First-principles data

Ta2Se [P4/nmm] / LDA / DOS near EF (about ±0.2 eV) 0.654 states/eV per atom
LaPdNi4 [#65] / rev-vdW-DF2 / DOS near EF (about ±0.2 eV) 1.134 states/eV per atom / spin polarization near the Fermi level -26.71 % / largest atomic spin magnetic moment 0.294 μB
TiPt2 [#139], lattice fixed to that of HfPt2 / BLYP / DOS near EF (about ±0.2 eV) 0.782 states/eV per atom / average Fermi velocity 2.710 10⁵ m/s
L12-ordered Au3Cu, [110]–[001] shear strain: +3.6% / r2SCAN (remark: doubtful: the k-mesh, or the interpolation on it, may be too coarse) / DOS near EF (about ±0.2 eV) 0.302 states/eV per atom / average Fermi velocity 9.164 10⁵ m/s
VCu2 [#71] / LDA / DOS near EF (about ±0.2 eV) 0.697 states/eV per atom / average Fermi velocity 2.561 10⁵ m/s
VMnIrNi [Pmmm] / PBEsol+SOC (remark: doubtful) / DOS near EF (about ±0.2 eV) 0.954 states/eV per atom / largest atomic spin magnetic moment 2.470 μB / maximum absolute local orbital moment 0.033 μB
Pt7Au [#225] / WC / DOS near EF (about ±0.2 eV) 1.450 states/eV per atom
HfNbC [#160] / LDA / DOS near EF (about ±0.2 eV) 0.640 states/eV per atom / average Fermi velocity 3.909 10⁵ m/s
Nb4AsP3 [C2], -0.75% biaxial strain in the (001) plane / HSE12s / DOS near EF (about ±0.2 eV) 0.081 states/eV per atom / ΔE vs. the undeformed cell 2.655 meV per atom / average in-plane stress (tensile positive) -3.653 GPa
BaMgCu2 [R-3m] / PBEsol / DOS near EF (about ±0.2 eV) 0.568 states/eV per atom / average Fermi velocity 5.067 10⁵ m/s / polycrystalline shear modulus in the Voigt-Reuss-Hill approximation 16.16 GPa / modulus of elasticity (Hill average) 42.78 GPa / stiffness matrix element C11 78.44 GPa / stiffness matrix element C12 43.83 GPa
Zr2InN [R-3m], on the lattice of Ti2InN / HSE03 / DOS near EF (about ±0.2 eV) 0.253 states/eV per atom / average Fermi velocity 5.703 10⁵ m/s
Ga [#63] / r²SCAN+D3(BJ)-ATM / DOS near EF (about ±0.2 eV) 0.322 states/eV per atom / average Fermi velocity 14.64 10⁵ m/s
HfTaCu [#123] / BEEF-vdW / DOS near EF (about ±0.2 eV) 1.000 states/eV per atom
MnNi7 [#225] / PBEsol+SOC / DOS near EF (about ±0.2 eV) 1.231 states/eV per atom / largest atomic spin magnetic moment 3.223 μB / maximum absolute local orbital moment 0.065 μB
Mo4GaGe [#123] / SCAN+rVV10 / DOS near EF (about ±0.2 eV) 0.662 states/eV per atom
YPt2Ge2 [I4/mmm] / HSE06 / DOS near EF (about ±0.2 eV) 0.387 states/eV per atom
Pt2Mo-type MoNi2 [#71] / WC / DOS near EF (about ±0.2 eV) 0.708 states/eV per atom / average Fermi velocity 3.845 10⁵ m/s
La2CuGe [#225] / HISS+SOC / DOS near EF (about ±0.2 eV) 0.665 states/eV per atom / average Fermi velocity 3.131 10⁵ m/s
NbWSe2Te2 [#187] / optB88-vdW / DOS near EF (about ±0.2 eV) 0.660 states/eV per atom
Sc2SbTe [#166] / HSE06 / DOS near EF (about ±0.2 eV) 0.417 states/eV per atom / average Fermi velocity 5.891 10⁵ m/s / polycrystalline shear modulus in the Voigt-Reuss-Hill approximation 40.69 GPa / modulus of elasticity (Hill average) 102.0 GPa / stiffness matrix element C11 121.4 GPa / stiffness matrix element C12 37.97 GPa
half-Heusler CoNbSb, lattice fixed to that of CoZnSb / MS1 / DOS near EF (about ±0.2 eV) 1.170 states/eV per atom / average Fermi velocity 2.692 10⁵ m/s / largest atomic spin magnetic moment 0.001 μB
RhCu [#99], lattice fixed to that of PtCu / r2SCAN / DOS near EF (about ±0.2 eV) 1.255 states/eV per atom / ħω_p (directional average) 4.767 eV / bare in-plane plasma frequency ωp,ab 5.066 eV / Drude plasma energy ħω_p along the c axis 4.103 eV / orientation-averaged ρλ product 7.670 10⁻¹⁶ Ω m² / basal-plane resistivity scaling figure of merit (ρ0λ) 6.551 10⁻¹⁶ Ω m²
TiMn2Si [#225] / BLYP / DOS near EF (about ±0.2 eV) 0.723 states/eV per atom / average Fermi velocity 2.397 10⁵ m/s / spin polarization near the Fermi level -92.07 % / largest atomic spin magnetic moment 1.186 μB
TaPt3 [#221], lattice fixed to that of TaRu3 / TM / DOS near EF (about ±0.2 eV) 1.171 states/eV per atom / average Fermi velocity 2.753 10⁵ m/s